{"compound": "Al2SeS2", "space_group": "C2/m", "method": "r2SCAN+rVV10", "stiffness coefficient c46 [GPa]": -1.9}
{"compound": "CoPO4", "space_group": "No. 20", "method": "r2SCAN+U", "electron effective mass [m_0]": 12.00}
{"compound": "Ac2U2O7", "space_group": "Fd-3m", "method": "r2SCAN+U", "net magnetization [Bohr magnetons per atom]": 0.0}
{"compound": "Li2(OH)At", "space_group": "No. 62", "method": "HSE06", "computed energy gap [eV]": 4.3}
{"compound": "Ag2PtO4", "space_group": "No. 12", "method": "r2SCAN", "ρ × λ (worst axis) [×10⁻¹⁶ Ω m²]": 196, "spin polarization P of the electric current [%]": -99}
{"compound": "Sr3Ce2HfP6", "space_group": "No. 12", "method": "r2SCAN+rVV10 shifted to the HSE06 gap", "n(0)": 3.61, "high-frequency dielectric constant ε_∞": 13.0, "n(589 nm)": 3.61, "Δn (long-wavelength limit)": 0.450, "589 nm birefringence": 0.779, "direct optical absorption onset E_onset at 1 μm⁻¹ [eV]": 1.36}
{"compound": "BaPb2F6", "space_group": "No. 12", "method": "r2SCAN shifted to the HSE06 gap with spin–orbit coupling", "n(0)": 1.63, "high-frequency dielectric constant ε_∞": 2.65, "n(589 nm)": 1.66, "Δn (long-wavelength limit)": 0.027, "589 nm birefringence": 0.029, "Abbe coefficient": 31}
{"compound": "NaCuS2", "space_group": "Pnnm", "method": "r2SCAN", "electron effective mass [m_0]": 0.85}
{"compound": "AgBiOF2", "space_group": "No. 63", "method": "r2SCAN", "electron occupation of the 4d subshell per silver atom": 9.9, "normalized first moment of the occupied Ag 4d projected density of states about the VBM [eV]": -1.98, "electron occupation of the 6s subshell per bismuth atom": 1.8, "normalized first moment of the occupied Bi 6s projected density of states about the VBM [eV]": -8.90, "electron occupation of the 6p subshell per bismuth atom": 1.2, "normalized first moment of the occupied Bi 6p projected density of states about the VBM [eV]": -4.88}
{"compound": "Rb2InHCl6", "space_group": "No. 8", "method": "r2SCAN+rVV10", "effective hole mass along a direction tilted 5° from the normal to the a–b plane [m_0]": 2.6, "effective hole mass parallel to b [m_0]": 4.3, "hole effective mass at 5° from the a axis [m_0]": 10}
{"compound": "Cs3ErY2Te6", "space_group": "No. 12", "method": "r2SCAN+rVV10", "effective hole mass parallel to b [m_0]": 0.38, "hole effective mass along the a axis [m_0]": 0.38, "effective hole mass along the ab-plane normal [m_0]": 2.8}
{"compound": "Ag3PtCl2F6", "space_group": "No. 12", "method": "r2SCAN", "electron occupation of the 4d subshell per silver atom": 9.7, "mean energy of the filled silver 4d states measured from the Fermi level [eV]": -2.05, "electron occupation of the 5d subshell per platinum atom": 7.4, "mean energy of the filled platinum 5d states measured from the Fermi level [eV]": -3.96, "electron occupation of the 3p subshell per chlorine atom": 5.5, "mean energy of the filled chlorine 3p states measured from the Fermi level [eV]": -2.92}